According to PET-OMat-S (machine-learned potential), NaInTe2 (R-3m) (remark: without LO-TO splitting) has a top optical phonon of 157 cm-1. At the r2SCAN+D3(BJ) level, HfSn2S4Se2 (Cm) (under biaxial strain of +2.4% in the (001) plane, other dimensions fixed) shows a theoretical smallest direct gap of 1.016 eV. At the r2SCAN+rVV10 level, SrSnC (P4/nmm) shows an energy of formation of 0.23 eV/atom. At the HSE06 hybrid DFT level, Mg2ZnCdHf2O8 (Imm2) shows a theoretical smallest direct gap of 4.680 eV. At the r2SCAN meta-GGA level, ZrTiSi (I4/mmm) shows a volume of 17.6 Å³/atom. At the r2SCAN meta-GGA level, Al2Te2BrI (Cm) shows a hole mass (harmonic mean over directions) of 0.635 m_e. At the N12-SX level, CoC2N2SeS (Cm) (remark: doubtful: the run may have ended in a false, metastable or unconverged electronic or spin state) shows a net moment of 0.14 μB/atom. According to DFT (PBEsol), Ir2PdGa3 (P4/mmm) (+4.5% shear strain between [100] and [001]) has a density of states within about 0.2 eV of the Fermi level of 0.239 states/eV per atom, an energy relative to the unstrained cell of 4.471 meV/atom and a shear stress of 2.484 GPa.